Crystal  Space group  Functional  Result
InRu$_3$Ta$_2$  P4/mmm, no. 123  r²SCAN  states at the Fermi level per eV per atom of its element (Ta 5d) 0.59; states at the Fermi level per eV per atom of its element (Ru 4d) 0.52; states at the Fermi level per eV per atom of its element (In 5s) 0.035; states at the Fermi level per eV per atom of its element (In 5p) 0.050
ThTc2Si2  I4/mmm  r²SCAN  states at the Fermi level per eV per atom of its element (Th 6d) 0.76; states at the Fermi level per eV per atom of its element (Th 5f) 0.21; states at the Fermi level per eV per atom of its element (Tc 4d) 1.40; states at the Fermi level per eV per atom of its element (Si 3p) 0.20